{"compound": "single O atom inserted into amorphous TiB2", "system": "avg. across cells", "method": "r2SCAN on a learned potential's geometries", "remark": "an unconverged hop may be higher; a lower path may have been missed; a learned potential made the glass", "mean jump distance along the easiest infinite diffusion path [angstrom]": 1.3}
{"compound": "single O atom inserted into amorphous Ru50Ti50", "system": "avg. across cells", "method": "r2SCAN on a learned potential's geometries", "remark": "a learned potential made the glass", "mean jump distance along the easiest infinite diffusion path [angstrom]": 1.3}